Calculated properties

compound, space group, functional, "calculated excess of the least direct gap over the band gap by G0W0, before the exciton [eV]"
In2GeTe, I-42d, G₀W₀@r2SCAN, 0.00